[transition-state theory on PBE0-D3(BJ)] gas-phase reaction In(dmap) + H2O → In(OH) + Hdmap, dmap: 1-dimethylamino-2-propoxo (remark: not checked against measurements; the saddle lies below the separated products; the reactants first form a complex; the barrier from the reactants' complex may be much higher): decadic logarithm of the rate per molecule (s⁻¹) at T = 200 °C with 100 Pa of the co-reactant = 4.1, decadic logarithm of the rate per molecule (s⁻¹) at T = 300 °C with 100 Pa of the co-reactant = 4.8, decadic logarithm of the rate per molecule (s⁻¹) at T = 400 °C with 100 Pa of the co-reactant = 4.9